First-principles data

Q: What does optPBE-vdW give for SrAg2SiS3Se in P1?
A: The electron band mass is 0.24 m0.

Q: What does DFT (PBEsol) give for ordered CdPbS1.5Se0.5 in Pmm2?
A: The electron band mass is 0.33 m0.

Q: What does r2SCAN meta-GGA give for InGa5AlAs7 in R3m?
A: The electron band mass is 0.05 m0.

Task: estimate the r2SCAN meta-GGA result for NaAu2Cl3 (sodium gold chloride) in I4/mmm (remark: doubtful).
Answer: electron band mass 0.41 m0

Task: estimate the r2SCAN meta-GGA result for ordered ZrPtGe0.5Si0.5 in R3m.
Answer: electron band mass 1.13 m0

Task: estimate the r2SCAN+D4 result for SrLi2O2 in I41/amd.
Answer: electron band mass 0.46 m0

Task: estimate the r2SCAN meta-GGA result for ordered Cs2Se0.5Te0.5 in P4/mmm.
Answer: electron band mass 0.34 m0

Q: What does DFT (PBEsol) give for Au3VSe4 in P-43m?
A: The electron band mass is 0.49 m0.

Q: What does r2SCAN meta-GGA give for Sr2AlVO6 (strontium aluminum vanadium oxide) in Fm-3m (remark: doubtful)?
A: The electron band mass is 1.33 m0.

Q: What does r2SCAN+rVV10 give for GeSn2Se6 in C2/m (remark: doubtful)?
A: The electron band mass is 0.36 m0.

Q: What does DFT-LDA give for Sr2ScSbO6 in Fm-3m?
A: The electron band mass is 0.57 m0.

Task: estimate the GLLB-SC result for MgPb2S2Se in P-3m1.
Answer: electron band mass 0.30 m0

Task: estimate the DFT (PBEsol) result for LiCaSb in P4/nmm (remark: doubtful).
Answer: electron band mass 0.17 m0

Q: What does DFT (PBEsol) give for CuAl4GaO8 (copper aluminum gallium oxide) in R3m?
A: The electron band mass is 0.33 m0.

Task: estimate the r2SCAN-L result for GaAgSO5 in C2/c.
Answer: electron band mass 0.41 m0

Q: What does rev-vdW-DF2 give for PtTeCl2 in P-1 (remark: doubtful)?
A: The electron band mass is 0.41 m0.

Q: What does TPSS give for BeAg2SnS4 (beryllium silver tin sulfide) in I-42m?
A: The electron band mass is 0.16 m0.

Q: What does DFT-LDA give for intermetallic MgZrIrIn in F-43m?
A: The electron band mass is 1.04 m0.

Q: What does TASK give for MgZn3Se4 in P-43m?
A: The electron band mass is 0.19 m0.

Task: estimate the r2SCAN meta-GGA result for RbZnScBr6 (rubidium zinc scandium bromide) in P312 (remark: doubtful).
Answer: electron band mass 1.41 m0

Task: estimate the r2SCAN meta-GGA result for ordered BaGa2Te2.5Se1.5 in Pm.
Answer: electron band mass 0.32 m0

Q: What does DFT-LDA give for MgPb3SnTe5 (magnesium lead tin telluride) in R3m?
A: The electron band mass is 0.13 m0.

Task: estimate the optB88-vdW result for BaO3 in Aea2.
Answer: electron band mass 1.41 m0

Task: estimate the r2SCAN+rVV10 result for Sn2PtS3Se3 in Cm.
Answer: electron band mass 0.76 m0